Simulation summary

| Compound | Symmetry | Case | Theory | Remark | Isotropic ⁷³Ge hyperfine constant [MHz] | Anisotropic ⁷³Ge hyperfine coupling constant b (A∥ = a + 2b) [MHz] |
|---|---|---|---|---|---|---|
| Ge | - | titanium interstitial (Ti$_\text{i}$), at the measured lattice, charge +2, spin 1, about C3v symmetry, nucleus: Ge with 4 Ge at 2.44 to 2.45 Å, 6.18 Å from the atom with the most spin, mean of 3 alike | r2SCAN on HSE06 geometries | a mean over unlike nuclei or directions; the isotropic part lacks core polarization | -1.73 | -0.10 |
| rutile GeO$_{2}$ | - | gallium-vacancy pair (Ga$_\text{Ge}$–V$_\text{O}$), charge 0, spin 1/2, about Cs symmetry, nucleus: Ge with 5 O at 1.86 to 1.93 Å, with the most spin | DD-PBE0 on HSE06 geometries | this charge is never the stable one; the isotropic part lacks core polarization | -435 | -11.9 |
| zinc-blende Si$_{0.5}$Ge$_{0.5}$ | #216 | tin-vacancy pair (Sn$_\text{Ge}$–V$_\text{Si}$), an ordered alloy, charge 0, spin 1, about C3v symmetry, nucleus: Ge with 3 Si at 2.40 to 2.45 Å, with the most spin, mean of 3 alike | r2SCAN on HSE06 geometries | the ground state is unsure; probably depends on the cell's size; the isotropic part lacks core polarization | -46.3 | -5.90 |
| α-Al2O3 | R-3c | Ge on Al's site next to Mg on Al's site, charge -1, spin 1/2, about C3 symmetry, nucleus: Ge with 6 O at 2.02 to 2.04 Å, part of the defect and with the most spin | PBEsol on HSE06 geometries | this charge is never the stable one; the isotropic part lacks core polarization | -1438 | -1.61 |